{"formula": "OH-terminated amorphous HfO2 (6.7 OH nm⁻²)", "case": "reaction O-[C3H9Si]* + Hf(MeCp)2Me2 → O-Hf(MeCp)2Me* + [C3H9Si]Me (Hf(MeCp)2Me2 = dimethylbis(methylcyclopentadienyl)hafnium) at a full inhibitor layer of (dimethylamino)trimethylsilane (bound by SiMe3(NMe2) + H* → SiC3H9* + C2H7N; 2.5 per nm²), surface cell area 1.19 nm², p = 10 Pa", "xc": "transition-state theory on r2SCAN+rVV10", "remark": "not checked against measurements; from a constrained structure, not a true saddle; one patch of a glass that a learned potential made; the final products' energy is unknown; with estimated vibrations", "base-10 logarithm of the per-site net rate in s⁻¹ at 150 °C, assuming no competing reactions": -39.8, "base-10 logarithm of the per-site net rate in s⁻¹ at 250 °C, assuming no competing reactions": -32.8, "base-10 logarithm of the per-site net rate in s⁻¹ at 350 °C, assuming no competing reactions": -28.1}
{"formula": "As DB with one Al, one Ga and one In back bond near the Al2O3/As-terminated In0.5Ga0.5As(001) interface", "case": "0.8 Å inside In0.5Ga0.5As from interface 2, where its bottom As-terminated (001) surface meets Al2O3", "xc": "HSE06", "remark": "one site in one model; a metastable level; the carrier is trapped on other atoms nearby; this method failed its lab check on Si and SiC", "Fermi level position above the In0.5Ga0.5As VBM where the stable charge state changes between 0 and -1 [eV]": 0.28}